| compound | symmetry | case | theory | remark | result |
|---|---|---|---|---|---|
| Mg24Al15SbN32 | P1 | - | DD-r2SCANH with spin-orbit coupling | - | computed band gap 3.1 eV |
| rhombohedral Al7Co2Fe2 | R-3m, no. 166 | - | DFT (r2SCAN) | - | shear modulus μ 58 GPa; modulus of elasticity 148 GPa |
| monoclinic Ba2O3H2 | C2/m, no. 12 | - | DFT (r2SCAN) | - | shear modulus μ 23 GPa; modulus of elasticity 61 GPa |
| Th2Cu2In | Cmmm | - | DFT (r2SCAN) | - | shear modulus μ 33 GPa; modulus of elasticity 88 GPa |
| cubic InY3N | Pm-3m, no. 221 | interstitial O atom | DFT (r2SCAN) | - | single-atom oxygen binding energy in the host 4.11 eV; effective volume of one added oxygen atom 6.7 Å3; M_tot(host cell + one O atom) − M_tot(host cell) 0.00 μ_B |
| Na32Mn7TiO32 | P1 | - | r2SCAN+U | - | volume per atom 13 Å^3/atom |
| trigonal PdCa17Ba9O27 | P3m1, no. 156 | - | r2SCAN0 | - | volume per atom 16 Å^3/atom |
| monoclinic Sc15PtZn8O32 | C2/m, no. 12 | - | hybrid DFT (HSE06) | the magnetic order is undecided | maximum on-site magnetic moment 0.50 μ_B; spontaneous magnetization 0.02 T |
| orthorhombic Al4FeMn (010) | Cmmm, no. 65 | - | DFT (r2SCAN) | - | vacuum work function 3.2 eV |
| cubic PdBiS | P213, no. 198 | - | r2SCAN+rVV10 | - | density ρ 9.17 g cm⁻³; energy relative to competing phases -12 meV atom⁻¹; atomisation energy per atom 3.77 eV per atom; density of states at the Fermi energy 0.34 per eV per atom |
| orthorhombic GaO (gallium(II) oxide) | Imm2, no. 44 | - | QSGW with the vertex | - | bandgap E_g (QSGW + vertex) 4.11 eV; minimum vertical gap E_g,dir at the vertex-corrected QSGW level 4.16 eV |
| monoclinic Hg2PbI6 | C2/m, no. 12 | - | r2SCAN+rVV10 | - | density ρ 6.06 g cm⁻³; energy relative to competing phases 27 meV atom⁻¹; atomisation energy per atom 1.92 eV per atom |